Simulation summary

Compound; Case; Functional; Remark; Result
amorphous In-Zn oxide (In:Zn = 1:3); "Zn atom (bonded to 4 O; 2.12 Å from the defect) at an O vacancy (charge 0; the missing O was bonded to 4 Zn; nearest metals Zn at 1.6 Å, Zn at 1.8 Å, Zn at 1.9 Å, Zn at 2.1 Å and Zn at 3.5 Å)"; HSE06 on r2SCAN geometries; "such values missed their lab check; a learned potential made the glass"; ⁶⁷Zn NMR quadrupolar coupling parameter C_Q 19.4 MHz
amorphous In-Zn oxide (In:Zn = 1:5); Zn atom (bonded to 4 O at 1.95 to 2.02 Å), defect-free, quenched sample 3; r2SCAN with semicore states; "such values missed their lab check; a learned potential made the glass"; ⁶⁷Zn NMR quadrupolar coupling parameter C_Q 12.5 MHz
amorphous GaZnO_x (Ga/Zn = 1/5); "Zn atom (bonded to 4 O; to 5 O without the defect; 1.86 Å from the defect) at an O vacancy (charge 0; the missing O was bonded to 4 Zn; nearest metals Zn at 1.6 Å, Zn at 1.7 Å, Zn at 1.9 Å, Zn at 2.4 Å and Zn at 3.1 Å)"; DFT (r2SCAN); "such values missed their lab check; a learned potential made the glass"; "⁶⁷Zn NMR quadrupolar coupling parameter C_Q -18.8 MHz; asymmetry parameter η of the electric field gradient tensor 0.38"
amorphous GaZnO_x (Ga/Zn = 2/1); "Zn atom (bonded to 4 O; 2.21 Å from the defect) at interstitial H (charge -1; as a hydroxyl; nearest metals Zn at 2.2 Å, Zn at 2.5 Å, Ga at 2.5 Å, Ga at 2.7 Å and Ga at 2.7 Å)"; DFT (r2SCAN); "such values missed their lab check; a learned potential made the glass; the structure isn't a minimum in HSE06; metals trap two of the electrons; includes a lasting rearrangement of the glass"; "⁶⁷Zn NMR quadrupolar coupling parameter C_Q 25.5 MHz; asymmetry parameter η of the electric field gradient tensor 0.35"
amorphous GaZnO_x (Ga/Zn = 1/2); "Zn atom (bonded to 3 O and 1 H; to 4 O without the defect; 1.69 Å from the defect) at an O vacancy holding two H (charge +2; as one H on metal and a hydroxyl; the missing O was bonded to 4 Zn; nearest metals Zn at 1.8 Å, Zn at 1.9 Å, Zn at 2.1 Å, Zn at 2.4 Å and Zn at 3.4 Å)"; DFT (r2SCAN); "such values missed their lab check; a learned potential made the glass"; "⁶⁷Zn NMR quadrupolar coupling parameter C_Q 16.8 MHz; asymmetry parameter η of the electric field gradient tensor 0.44"
amorphous In-Zn oxide (In:Zn = 1:2); "Zn atom (bonded to 4 O; to 5 O without the defect; 3.29 Å from the defect) at an O vacancy holding two H (charge 0; as two H on metals; the missing O was bonded to 1 In and 3 Zn; nearest metals Zn at 1.9 Å, Zn at 2.0 Å, In at 2.1 Å, Zn at 2.7 Å and Zn at 2.9 Å)"; HSE06 on r2SCAN geometries; "such values missed their lab check; a learned potential made the glass"; ⁶⁷Zn NMR quadrupolar coupling parameter C_Q 20.1 MHz
amorphous In-Ga-Zn-O (In:Ga:Zn = 2:1:3); "Zn atom (bonded to 4 O; 2.24 Å from the defect) at two interstitial H from a split H2 (charge 0; as one H on metal and a hydroxyl; the metals nearest to either H are Zn at 1.7 Å, Zn at 1.8 Å, Zn at 2.2 Å, In at 2.6 Å and In at 2.8 Å)"; LAK on r2SCAN geometries; "such values missed their lab check; a learned potential made the glass"; ⁶⁷Zn NMR quadrupolar coupling parameter C_Q 15.5 MHz
amorphous In-Ga-Zn-O (In:Ga:Zn = 1:3:6); "Zn atom (bonded to 4 O; 2.89 Å from the defect) at an O vacancy with one H 4.2 Å away (charge -1; as H on metal; the missing O was bonded to 1 Ga and 3 Zn; the metals nearest to the vacant site are Zn at 1.4 Å, Zn at 1.4 Å, Zn at 1.6 Å, Zn at 3.4 Å and Zn at 3.4 Å)"; LAK on r2SCAN geometries; "such values missed their lab check; a learned potential made the glass; metals trap two of the electrons, and in HSE06 such forms are almost never as stable as charge +1; the sign means little, as η is near 1"; ⁶⁷Zn NMR quadrupolar coupling parameter C_Q 35.9 MHz